| Compound | Symmetry | System | Theory | Remark | Result |
|---|---|---|---|---|---|
| Co8Cu | I4/mmm | - | MEAM (force field) | - | mean atomic volume 11 Å3/atom |
| orthorhombic EuMg2SiGe | Cmcm | - | PET-OMat-S (machine-learned potential) | - | mean atomic volume 22 Å3/atom |
| (100)-oriented tetragonal LaRuGe3 surface | I4mm | 8.8 Å thick layer | HSE06 | - | calculated VBM–CBM gap 0.0 eV |
| (100)-oriented tetragonal Mg5Se4Te surface | I-4m2 | 6.4 Å thick layer | PET-MAD-S 1.6 (machine-learned potential) | - | E_surf 0.5 J m⁻² |
| cubic ScRhCu4 | F-43m | - | PBEsol | - | DOS within ~0.4 eV of E_F 0.622 states/eV per atom |
| ZnTiN2 | I-42d | neutral F interstitial, 40-atom cell, from the pure elements | LDA | doubtful: it includes the strain energy of another functional's geometry | ΔE_f -0.4 eV |
| monoclinic MgZr2 | C2/m | Hf_Zr defect, site fraction 1/24 | PBEsol | - | DOS within ~0.4 eV of E_F 0.907 states/eV per atom |
| hexagonal Ti2MoC2Si | P63mc | Va_C⁰ defect (next to 6 Ti), 48-site supercell | HSE06 | - | DOS within ~0.4 eV of E_F 0.257 states/eV per atom |
| (100)-oriented tetragonal Ru3CoAl4 surface | I4/mmm | 8.3 Å thick layer | vdW-DF-cx | doubtful: it includes the strain energy of another functional's geometry | E_surf 2.8 J m⁻² |
| (110)-oriented cubic IrCoGe2 surface | Fm-3m | 6.3 Å thick layer | HSE06 | - | DOS within ~0.2 eV of E_F 0.405 states/eV per atom; spin polarization near the Fermi level -2.96 %; largest on-site spin moment 1.818 Bohr magnetons |
| (100)-oriented tetragonal TiPtO4 surface | I41md | 9.7 Å thick layer | r2SCAN | - | E_surf 1.4 J m⁻² |
| tetragonal Hg2Zn2SeTe3 | P-4m2 | Cl_Te defect (next to 2 Hg and 2 Zn), site fraction 1/12 | PBEsol | - | substitution energy 0.0 eV |
| hexagonal ZrO | - | H_O defect, site fraction 1/18 | PBEsol | - | substitution energy 5.4 eV |
| Pd4Ag3Ga | I4/mmm | (100) surface, 4.2 Å film | HSE06 | - | calculated VBM–CBM gap 0.0 eV |
| triclinic Nb8FeS9 | P1 | middle impurity pair | PBEsol | - | DOS within ~0.4 eV of E_F 0.553 states/eV per atom |
| Na3Mg2BiO6 | C2/m | - | DSH+SOC | doubtful | calculated widest DOS gap near the Fermi level E_F 5.173 eV |
| wurtzite GaP | P63mc | Nb_Ga defect, site fraction 1/18 | PBEsol+DMFT | - | long-time d-shell moment in the paramagnet (maximum over sites) 1.709 Bohr magnetons; largest equal-time local magnetic moment of any d shell 2.226 Bohr magnetons |
| (100)-oriented tetragonal MgY4Te5 surface | I4/m | 9.6 Å thick layer | HSE06 | doubtful: it includes the strain energy of another functional's geometry | E_surf 0.5 J m⁻² |
| triclinic TaVSn2Se8 | P-1 | - | MS-B86bl | doubtful: the average over energy may be far from the value at the Fermi level itself, and can even change the other way | DOS within ~0.4 eV of E_F 0.385 states/eV per atom |
| tetragonal PuOF | P4/nmm | P_O defect, site fraction 1/8 | LDA+U | doubtful | DOS within ~0.4 eV of E_F 0.207 states/eV per atom; spin polarization near the Fermi level 97.91 % |
| (100)-oriented tetragonal HfTiCu surface | P4/nmm | 7.6 Å thick layer | HSEsol | - | work function Φ 3.4 eV |
| monoclinic GaAl4B3P8 | Cm | Va_P⁰ defect (site 1 of 6), 32-atom supercell, referenced to the pure elements | MACE-MPA-0+D3(BJ) (machine-learned potential) | - | ΔE_f 1.4 eV |
| Ca4Sb2N | I4/mmm | - | PET-OMAD-S (machine-learned potential) | - | E_form -1.0 eV atom⁻¹ |
| Tl2ReCl6 | Fm-3m | - | LAK | not the ground state | largest on-site spin moment 2.606 Bohr magnetons |